Within r2SCAN, LuLaSe2S (P21/m) is found to have an energy of formation of -2.32 eV/atom.

Zr2Au (I4/mmm) was studied in r2SCAN, where its net moment equals 0.00 μB/atom.